Simulation summary

Task: estimate the PBEsol result for CoPt2Ni (I-4m2).
Answer: free-carrier plasma energy in the c direction 4.926 eV, directionally averaged resistivity–mean free path product 7.096 10⁻¹⁶ Ω m², ρλ perpendicular to the c-axis 6.645 10⁻¹⁶ Ω m² and ρλ figure of merit for c-axis transport 8.212 10⁻¹⁶ Ω m²

Task: estimate the PBE result for FeRh2Pd (P4mm) (on the lattice of FeCo2Pd).
Answer: free-carrier plasma energy in the c direction 4.939 eV, directionally averaged resistivity–mean free path product 5.609 10⁻¹⁶ Ω m², ρλ perpendicular to the c-axis 4.777 10⁻¹⁶ Ω m² and ρλ figure of merit for c-axis transport 8.601 10⁻¹⁶ Ω m²

Task: estimate the PBE result for Co3Pd (P-6m2).
Answer: free-carrier plasma energy in the c direction 5.303 eV, directionally averaged resistivity–mean free path product 7.442 10⁻¹⁶ Ω m², ρλ perpendicular to the c-axis 7.026 10⁻¹⁶ Ω m² and ρλ figure of merit for c-axis transport 8.443 10⁻¹⁶ Ω m²

Q: What does PBE give for RhCo2Ni (P3m1)?
A: The free-carrier plasma energy in the c direction is 4.565 eV, the directionally averaged resistivity–mean free path product is 6.959 10⁻¹⁶ Ω m², the ρλ perpendicular to the c-axis is 6.062 10⁻¹⁶ Ω m² and the ρλ figure of merit for c-axis transport is 9.889 10⁻¹⁶ Ω m².

Q: What does PBE give for W2CrN3 (P-6m2) (on the lattice of W2MoN3) (remark: doubtful)?
A: The free-carrier plasma energy in the c direction is 2.253 eV.

Task: estimate the PBE result for Ni3Pt (P-6m2) (on the lattice of Ni3Fe).
Answer: free-carrier plasma energy in the c direction 5.781 eV, directionally averaged resistivity–mean free path product 4.807 10⁻¹⁶ Ω m², ρλ perpendicular to the c-axis 4.713 10⁻¹⁶ Ω m² and ρλ figure of merit for c-axis transport 5.006 10⁻¹⁶ Ω m²

Q: What does PBEsol give for CoRu2 (P-3m1) (on the lattice of CoAl2)?
A: The free-carrier plasma energy in the c direction is 6.348 eV, the directionally averaged resistivity–mean free path product is 4.119 10⁻¹⁶ Ω m², the ρλ perpendicular to the c-axis is 3.566 10⁻¹⁶ Ω m² and the ρλ figure of merit for c-axis transport is 5.970 10⁻¹⁶ Ω m².

Q: What does PBE give for PdPtNi2 (P4mm) (on the lattice of CoPtNi2)?
A: The free-carrier plasma energy in the c direction is 5.463 eV, the directionally averaged resistivity–mean free path product is 6.380 10⁻¹⁶ Ω m², the ρλ perpendicular to the c-axis is 5.739 10⁻¹⁶ Ω m² and the ρλ figure of merit for c-axis transport is 8.217 10⁻¹⁶ Ω m².